Computed values

r2SCAN on HSE06 geometries gives the Mg-Be pair (Mg_C–Be_C) in diamond (C) (charge -1, spin 1/2, about Cs symmetry, nucleus: C with 4 C at 1.53 to 1.55 Å, 2.37 Å from the atom with the most spin) (remark: in a test radical the isotropic part was over 25% off the all-electron value) an isotropic HFCC for ¹³C of 27.4 MHz and a b(¹³C) (where A∥ = a + 2b) of 4.35 MHz.